Calculated properties

- SiO2(101) (α-cristobalite, single SiOH: 4.9 nm⁻²), O atom (in C2H8GaHfO3; bonded to H and Hf; accepting an H bond from O) of the adsorbed product of the step Hf-O-H* + GaMe3 → Hf-O-GaMe2* + CH4 (earlier: HfCl4 binds at O-H and loses Cl as HCl, then H2O replaces the grafted group's Cl with OH, releasing HCl (three times)), coverage 0.61 × 10¹⁴ cm⁻²: HSE06 ΔSCF on r²SCAN+rVV10 geometries (remark: not checked against measurements; the product may have lower forms) EB(O 1s) − EB(O 1s of O bonded to 2 H in gas-phase H2O) -2.17 eV
- adsorbate-free Ru(0001) surface, ordered monolayer of the thiol C10H5F17S (R-SH → RS* + ½ H2, R = 1H,1H,2H,2H-perfluorodecyl), 2-molecule cell, 3.17 molecules/nm²: rev-vdW-DF2 (remark: this kind of calculation missed its lab check) monolayer thickness d between the uppermost atoms of the uncoated substrate and of the molecules, neglecting H 13.0 Å
- adsorbed PF3 on the (110) surface of molybdenum, periodic surface cell of 1.12 square nanometres: RPBE//rev-vdW-DF2 coverage-averaged adsorption energy at 0.9/nm², per adsorbate, negative when stable -0.92 eV, coverage-averaged adsorption energy at 1.8/nm², per adsorbate, negative when stable -0.96 eV, coverage-averaged adsorption energy at 2.7/nm², per adsorbate, negative when stable -0.89 eV, coverage-averaged adsorption energy at 3.6/nm², per adsorbate, negative when stable -0.86 eV, coverage-averaged adsorption energy at 4.5/nm², per adsorbate, negative when stable -0.82 eV, coverage-averaged adsorption energy at 5.3/nm², per adsorbate, negative when stable -0.63 eV
- amorphous InGaZnO4 of low density (5.53 g/cm³), O atom (neighbours Ga at 1.84 Å (which has 4 O), Ga at 1.88 Å (4 O), Zn at 1.99 Å (4 O); 2.56 Å from the defect) at an O vacancy holding one H (charge +1; as H on metal; the missing O was bonded to 1 In, 1 Ga and 1 Zn; nearest metals Zn at 1.9 Å, In at 2.1 Å, Ga at 2.7 Å, Zn at 3.4 Å and Zn at 3.4 Å): HSE06 ΔSCF on r²SCAN geometries (remark: not checked against measurements; a learned potential made the glass; includes a lasting rearrangement of the glass; without the cell's charged background, about 0.2 eV higher per unit of positive charge) EB(O 1s) − ⟨EB(O 1s, defect-free film)⟩ 1.15 eV